crystal	space group	case	lab value	functional	remark	γ_surf [J m-2]
Co9Cu	Amm2	(010) surface, 6.3 Å film	-	DFT-PBE	-	2.6
(100) orthorhombic magnesium orthostannate surface	Pbam, No. 55	10.4 Å slab	-	PBE+D3	doubtful: it includes the strain energy of another functional's geometry	1.8
tetragonal SnCd2F6 (tin cadmium fluoride)	I4/mmm, No. 139	(100) face, 4.0 Å slab	-	SevenNet-l3i5 (machine-learned potential)	-	0.3
tetragonal MnFeNi2 intermetallic	P4mm, No. 99	(110) face, 5.2 Å slab	-	DFT-PBE	-	2.1
(11-20) trigonal Li2ClBr surface	P3m1, No. 156	4.0 Å slab	-	DFT-PBE	doubtful: it includes the strain energy of another functional's geometry	0.1
(110) rocksalt lithium iodide surface	-	12.8 Å slab	-	DFT-PBE	-	0.2
(0001) rhombohedral bismuth surface	R-3m, No. 166	7.8 Å slab	Bi (phase not stated): mean surface energy = 0.55 J/m² (523 K)	PET-OMat-S (machine-learned potential)	-	0.2
(001) silicon-II surface	-	12.4 Å slab	Si (Fd-3m): surface energy = 1.23 J/m² ({111} implied)	DFT-r2SCAN	doubtful: it includes the strain energy of another functional's geometry	0.9
tetragonal AgCoAl intermetallic	I4mm, No. 107	(110) face, 10.2 Å slab	-	MACE-MPA-0 (machine-learned potential)	-	1.4
RuNiAl2	P4/mmm	(110) surface, 4.2 Å film	-	DFT-PBE	doubtful: it includes the strain energy of another functional's geometry	2.0
half-Heusler TaFeSb	F-43m	(110) surface, 14.7 Å film	-	SCAN	doubtful: it includes the strain energy of another functional's geometry	2.4
hexagonal Co3Si2 (cobalt silicide)	P-6m2, No. 187	(11-20) face, 7.5 Å slab	-	DFT-PBEsol	-	2.1
(001) monoclinic TiSiGe surface	P2/c, No. 13	6.0 Å slab	-	DFT-PBE	doubtful: it includes the strain energy of another functional's geometry	1.6
(11-20) LiNbO3-type magnesium metasilicate surface	-	9.7 Å slab	-	DFT-r2SCAN	-	1.4
tetragonal Zr3Ga2 intermetallic	P4/mbm, No. 127	(100) face, 14.5 Å slab	-	PET-MAD-S 1.6 (machine-learned potential)	-	2.1
orthorhombic WMo2 intermetallic	Fmmm, No. 69	(010) face, 11.1 Å slab	-	DFT-r2SCAN	-	3.1
(010) orthorhombic Ti2N2O surface	Cmc21, No. 36	6.1 Å slab	-	DFT-PBE	-	1.3
cubic MoGe (molybdenum germanide)	P213, No. 198	(001) face, 10.0 Å slab	-	DFT-PBEsol	doubtful: it includes the strain energy of another functional's geometry	2.0
(101) tetragonal cobalt distannide surface	I4/mcm, No. 140	4.1 Å slab	-	r2SCAN+rVV10	-	1.0
(0001) ilmenite-type nickel(II) titanate surface	-	18.4 Å slab	-	PBEsol+U	doubtful: it includes the strain energy of another functional's geometry	2.1
(010) monoclinic sodium hydroxide surface	P21/m, No. 11	8.4 Å slab	-	DFT-r2SCAN	doubtful: it includes the strain energy of another functional's geometry	0.5
(11-20) rhombohedral Pb2SSe surface	R-3m, No. 166	8.6 Å slab	-	revPBE	doubtful: it includes the strain energy of another functional's geometry	0.1
(001) baddeleyite-type NbNO surface	P21/c, No. 14	5.1 Å slab	-	DFT-PBEsol	-	1.5
(11-20) w-aluminum nitride surface	-	4.7 Å slab	-	DFT (LDA)	doubtful: it includes the strain energy of another functional's geometry	2.6
monoclinic NbReSi4 (niobium rhenium silicide)	C2/m, No. 12	(100) face, 15.8 Å slab	-	PET-OMat-S (machine-learned potential)	-	1.8
rhombohedral ScCdInO4 (scandium cadmium indium oxide)	R3m, No. 160	(11-20) face, 8.5 Å slab	-	DFT-r2SCAN	-	1.1
(010) orthorhombic Al3As2Sb surface	Imm2, No. 44	6.3 Å slab	-	DFT-PBE	-	0.7
HfPtSi	Pnma	(001) surface, 3.8 Å film	-	PET-OMAD-S (machine-learned potential)	-	2.2
tetragonal zircon BiVO4	I41/amd	(110) surface, 7.8 Å film	-	vdW-DF	doubtful: it includes the strain energy of another functional's geometry	0.7
cubic MoAl12 intermetallic	Im-3, No. 204	(001) face, 3.8 Å slab	-	DFT-r2SCAN	doubtful: it includes the strain energy of another functional's geometry	1.3
monoclinic Ti3Sn2Sb2 (titanium tin antimonide)	C2/m, No. 12	(110) face, 8.0 Å slab	-	DFT-PBE	doubtful: it includes the strain energy of another functional's geometry	0.8
(010) orthorhombic disilicon dinitride oxide surface	Cmc21, No. 36	11.0 Å slab	-	r2SCAN+rVV10	-	2.4